{"formula": "ordered W₀.₆Mo₀.₄Ge₀.₄Si₁.₆", "sg": "C2/m, no. 12", "case": "(001) surface plane, 11.4 Å thick film", "xc": "hybrid DFT (HSE06)", "WF [eV]": 4.16}
{"formula": "HfTiMoCu", "sg": "P4mm, no. 99", "case": "(110) surface plane, 4.6 Å thick film", "xc": "DFT (PBEsol)", "WF [eV]": 4.21}